intermetallic Ca3Au2Ga7 (No. 12), neutral point defect H_i, 36 atoms per supercell by r2SCAN => density of states within about 0.4 eV of the Fermi level 0.319 states/eV per atom
HfGe3O8 (P2/m), neutral O vacancy (site 1 of 4), 48-atom cell, from the pure elements by MACE-MPA-0 (machine-learned potential) (remark: doubtful) => formation energy 3.85 eV
intermetallic Hf3TiPd2 (No. 99), (110) surface plane, film thickness 9.1 Å by HSEsol (remark: doubtful: it includes the strain energy of another functional's geometry) => surface energy 2.07 J/m2
intermetallic Mg7AlPt4 (No. 12), dopants close together by PBEsol (remark: doubtful) => interaction energy of the pair (negative for attraction) -0.084 eV
Hf6FeGe2 (hafnium iron germanide) (No. 157), neutral point defect Fe_Ge, 27 atoms per supercell by LDA => density of states within about 0.4 eV of the Fermi level 1.010 states/eV per atom
NbMoN (niobium molybdenum nitride) (No. 156), (11-20) surface plane, film thickness 6.2 Å by WC => work function 3.37 eV
TiPt2Ga (Pmmn), Zn substituting for Ga, 1 in 8 by r2SCAN => density of states within about 0.4 eV of the Fermi level 0.522 states/eV per atom
Pd3Te2 (R32), (0001) surface, 10.6 Å film by HSE06 => calculated band gap 0.00 eV
As4TeS5 (Cm) by vdW-DF-C09 (remark: doubtful: it includes the strain energy of another functional's geometry) => energy of mixing from As2Te3 and As2S3 in the C2/m structure 1.776 meV/atom
Sc4InGaN2 (P-6m2), (11-20) surface, 6.4 Å film by PBEsol => surface energy 1.56 J/m2
intermetallic WAl5 (No. 182), point defect Re_Al (site 2 of 3), 10% Re doping by HSE06 => density of states within about 0.4 eV of the Fermi level 0.260 states/eV per atom
Zr2Mn2CGe2 (No. 139), (100) surface plane, film thickness 9.5 Å by LDA => magnetic moment 0.63 μB/atom
Zr2RhPt3Si4 (zirconium rhodium platinum silicide) (No. 115), neutral point defect V_Si (site 3 of 3), 40 atoms per supercell by r2SCAN+SOC => density of states within about 0.4 eV of the Fermi level 0.327 states/eV per atom
TaB (tantalum boride) (No. 63), point defect Ag_Ta, substituted fraction x = 1/14 by LAK (remark: doubtful: it includes the strain energy of another functional's geometry) => substitution energy 4.73 eV
Ca9In4N (P-1), neutral In vacancy, 28-atom cell, from the pure elements by r2SCAN => formation energy 1.50 eV
ZrSiO4 (No. 141), point defect Ru_Si, substituted fraction x = 1/8 by DD-RSH-CAM => calculated gap between filled and empty levels 3.890 eV, net spin moment of the cell 2 μB, largest spin moment on one atom 1.191 μB
Mn (Cmcm), neutral B interstitial, 24-atom cell, from the pure elements by r2SCAN => formation energy 0.45 eV
intermetallic RuPt4Pd (No. 123) by PET-OMat-S (machine-learned potential) => bulk modulus 233 GPa
Ag2SrSeTe (No. 156) by MS0 (remark: doubtful: it includes the strain energy of another functional's geometry) => formation energy -0.84 eV/atom
CaInF6 (calcium indium fluoride), (001) film, around 13 angstroms thick, outermost fluorine swapped out for chlorine by HSE06 => density of states within about 0.2 eV of the Fermi level 1.224 states/eV per atom
Bi5S7 (bismuth sulfide) (No. 12), neutral point defect V_S (site 4 of 4), 36 atoms per supercell by r2SCAN => mean outward shift of the defect site's first shell of neighbours -0.406 Å, largest shift of a host atom 1.708 Å
MgZnO2 (magnesium zinc oxide) (No. 26), neutral point defect V_Mg (site 1 of 2), 32 atoms per supercell by HSE06 => calculated widest gap near the Fermi level 1.877 eV, calculated gap between filled and empty levels 0.306 eV, net spin moment of the cell 2 μB, largest spin moment on one atom 0.512 μB [experiment: Mg0.5Zn0.5O (alloy): band gap 4.5 eV (film, metastable solid solution)]
intermetallic MnIrCoAl (No. 216), (110) surface plane, film thickness 4.1 Å by PBEsol+SOC => density of states within about 0.2 eV of the Fermi level 1.196 states/eV per atom, largest spin moment on one atom 2.896 μB, largest orbital moment on one atom, in size 0.071 μB
Ca2Pd (P-62m) by PBEsol => elastic constant C33 54.00 GPa, elastic constant C44 27.24 GPa, Poisson's ratio (Hill average) 0.314, longitudinal speed of sound in a polycrystal 4.053 km/s, transverse speed of sound in a polycrystal 2.112 km/s, elastic Debye temperature 237.7 K
Sc6In2O (scandium indium oxide) (No. 225), point defect Cd_In, substituted fraction x = 1/8 by HSE06 => substitution energy 0.56 eV
WRu3 (I4/mmm), (100) surface, 5.7 Å film by HSE06 => work function 4.77 eV
Zn4S3Te (No. 38), neutral point defect Te_S (site 2 of 2), 32 atoms per supercell by HSE06 => mean outward shift of the defect site's first shell of neighbours 0.206 Å, largest shift of a host atom 0.213 Å
HgIn2PbCl4 (mercury indium lead chloride) (No. 12), (010) surface plane, film thickness 6.5 Å by PBEsol => surface energy 0.24 J/m2
Ti2Hf3Se9Te (No. 156), neutral point defect H_i, 45 atoms per supercell by r2SCAN+D3(BJ) => density of states within about 0.4 eV of the Fermi level 0.263 states/eV per atom
Ba2Au3Ga4Ge (barium gold gallium germanide) (No. 21), point defect Cd_Ga (site 2 of 3), substituted fraction x = 1/12 by MS-PBEl (remark: doubtful: it includes the strain energy of another functional's geometry) => substitution energy 0.41 eV
Zr6CoAs2 (zirconium cobalt arsenide) (No. 157), neutral point defect V_As, 27 atoms per supercell by HSE06 => density of states within about 0.4 eV of the Fermi level 0.700 states/eV per atom
Hf6N5 (hafnium nitride) (No. 12), neutral point defect V_N (site 2 of 3), 33 atoms per supercell by PBEsol => density of states within about 0.4 eV of the Fermi level 0.366 states/eV per atom